Simulation summary

transition-state theory with Eckart tunneling on ωB97M-V//ωB97X-D3(BJ) gives the gas-phase reaction MoO2Br2 + SiF(OH)(OSiH3)2 → MoO2(OSiF(OSiH3)2)Br + HBr (second reactant: a molecular model of a silanol beside a fluoride; surface modeled: silica) (remark: not checked against measurements) a log₁₀ reaction probability per collision (100 °C, high-pressure limit) of -13.4, a log₁₀ reaction probability per collision (200 °C, high-pressure limit) of -12.2, a log₁₀ reaction probability per collision (300 °C, high-pressure limit) of -11.5 and a log₁₀ reaction probability per collision (400 °C, high-pressure limit) of -10.9.
r2SCAN on r2SCAN+rVV10 geometries predicts that a surface Al atom (bonded to 6 Ni and 4 Al, and to C of the adsorbate; level with the adsorbate-free surface's top heavy atom) beside reacted CF (split into C (on Al and Ni) and F (on Al)) on clean NiAl(110) surface (surface coverage 1.08 nm⁻²) (remark: other products may be lower) has a net Bader charge of the aluminum atom in the ground state of 1.74 e and a Bader atomic charge q(Al) in the core-hole final state, hole charge counted of 0.53 e.
optB88-vdW//rev-vdW-DF2 predicts that Nb2F5 (Im-3m) (remark: has imaginary modes; open d shells are described poorly without a U; only collinear orders in a small cell were searched) has a net magnetisation per formula unit of 0.33 Bohr magnetons and a largest site-resolved magnetic moment of 0.12 Bohr magnetons.
r2SCAN predicts that an O atom (of a hydroxyl; neighbours In at 2.18 Å (which has 5 O), In at 2.23 Å (6 O), In at 2.52 Å (6 O); H at 0.970 Å; 0.97 Å from the defect) at interstitial H (charge +1; as a hydroxyl; nearest metals In at 2.6 Å, In at 2.6 Å, In at 2.8 Å, Ga at 3.3 Å and In at 3.3 Å) in amorphous form of InGaZnO$_{4}$ (remark: not checked against measurements; a learned potential made the glass; without the cell's charged background, about 0.2 eV higher per unit of positive charge; with the core hole its sign may differ) has an initial-state O 1s core-level binding energy shift relative to the O average in the defect-free film of 1.15 eV and a ΔE$_{B}$(O 1s, initial state) with respect to the same site in the defect-free cell of 1.87 eV.
r2SCAN predicts that Ti at the [1$\bar{1}$00](11$\bar{2}$3) STGB in hcp Ru (tilt axis [1$\bar{1}$00], boundary plane (11$\bar{2}$3)) (Ru-site substitution, d = 1.7 Å from the GB plane, GB area per solute 0.83 nm²) (remark: this method missed its lab check) has a segregation energy relative to a substitutional site in bulk Ru (negative = favorable segregation) of -0.38 eV.
HSE06 gives C on Si's site next to Ge on Si's site in α-quartz SiO2 (P3221) (charge -1, spin 1/2, about C1 symmetry, nucleus: O with 1 C at 1.32 Å and 1 Ge at 2.00 Å, 2.0 Å from the atom with the most spin) (remark: this charge is never the stable one) a principal component of A(¹⁷O) with the smallest absolute value of -108 MHz, a ¹⁷O principal hyperfine coupling constant (middle by magnitude) of -108 MHz, a ¹⁷O HFC principal value A$_{ii}$ (greatest in magnitude) of -205 MHz and a core-polarisation term of the isotropic ¹⁷O HFCC of 25.2 MHz.
r2SCAN+rVV10 gives OH adsorbed on hydroxylated anatase TiO2(001), with 4.7 terminal OH per nm² (non-dissociative adsorption, θ = 0.78 nm⁻²) (remark: the real surface's reconstruction is left out) a net QTAIM charge of the adsorbate of -0.32 e, a vacuum energy level shift on adsorption of -0.15 eV and an adsorbate magnetic moment, Hirshfeld spin analysis, magnitude of 0.52 Bohr magnetons.
HSE06 on r2SCAN geometries (VASP) predicts that thallium on a gallium site at an antiphase domain boundary lying on (110) in GaAs (F$\bar{4}$3m) (after a lateral shift from the ideal structure, charge state 0) (remark: not checked against measurements; the reference site may not be converged) has an E$_{seg}$ at the site nearest the fault plane, negative for binding of -0.177 eV.